formula; case; functional; remark; Ir 4f7/2 BE (vs. E_F, one-point calibration to experiment) [eV]; Ir 4f7/2 CLS relative to the substrate component [eV]; initial-state component of the Ir 4f7/2 binding energy shift with respect to the substrate line [eV]; final-state contribution to the Ir 4f7/2 core-level shift relative to the substrate peak [eV]
clean Ir(111); "surface Ir atom (bonded to 9 Ir, and to Ru of the adsorbate; 0.1 Å above the adsorbate-free surface's top heavy atom; one of 3 alike) beside the adsorbed product of the step RuCp2 → Ru(C5H5)* + C5H5*, coverage 0.98 × 10¹⁴ cm⁻²"; r2SCAN ΔSCF on r2SCAN+rVV10 geometries; "its lab check passed, but had no case like this; the product may have lower forms"; 60.52; -0.29; -0.28; -0.01